| Compound | Symmetry | Case | Method | Remark | Work function φ [eV] |
|---|---|---|---|---|---|
| TaMoSe4 | - | neutral antisite molybdenum on the tantalum sublattice in a sheet, 36-atom cell | MS0 | - | 5.57 |
| IrCu | - | (100) film, about 11 Å thick ({111} on the underlying cubic axes), with Al for the outermost Cu | HISS | - | 5.29 |
| NpAsS(100) surface | P4/nmm, tetragonal | 3.8 Å film | PBEsol+D3(BJ) | - | 4.39 |
| Ti3Ni5(110) surface | P4/mmm, tetragonal | 8.7 Å film | r2SCAN+rVV10 | - | 4.40 |
| Cu2PS4(101) surface | I-42m, tetragonal | 13.8 Å film | rMS-RPBEl | - | 5.62 |
| Cr3Pd7(110) surface | C2/m, monoclinic | 14.9 Å film | PBEsol | not the ground state | 4.75 |
| MgSc4C2S(11-20) surface | P-6m2, hexagonal | 5.0 Å film | r²SCAN | - | 3.12 |
| Ba2LaAg6(10-10) surface | P6/mmm, hexagonal | 14.4 Å film | r2SCAN+SOC | - | 2.87 |